TiMnP (space group Pnma) by r2SCAN → D_calc 5.73 g/cm³, energy relative to the most stable decomposition products -90 meV atom⁻¹, cohesive energy 4.83 eV atom⁻¹, DOS at the Fermi level 0.21 per eV per atom
CdGa₆GeAs₈ (space group #216), temperature: 300, doping: 20 by r2SCAN → complexity factor (n-type, 10²⁰ carriers/cm³, 300 K) 1.5, Fermi surface complexity factor at 300 K for a hole concentration of 10²⁰ cm⁻³ 2.2